Q: What does RPBE + dilute-defect thermodynamics give for Al2Sc [Fd-3m, No. 227] (0.2 at.% excess Sc) (remark: the same calculation in r2SCAN missed its lab check on diffusion in compounds; a lower path may exist)?
A: The Arrhenius activation energy of diffusion by Al interstitials at 300 °C, including defect formation and migration is 4.17 eV and the Arrhenius activation energy of diffusion by Sc interstitials at 300 °C, including defect formation and migration is 4.20 eV.

Task: estimate the PBEsol + dilute-defect thermodynamics result for RhAl (rhodium aluminide) [Pm-3m, No. 221] (0.2 at.% excess Rh) (remark: the same calculation in r2SCAN missed its lab check on diffusion in compounds; a lower path may exist).
Answer: Arrhenius activation energy of diffusion by Al interstitials at 300 °C, including defect formation and migration 9.03 eV